Computed values

[BEEF-vdW, with its ensemble's spread] Li2O (Fm-3m): formation energy = -1.9 eV/atom [experiment: formation enthalpy = -599 kJ/mol (298 K)]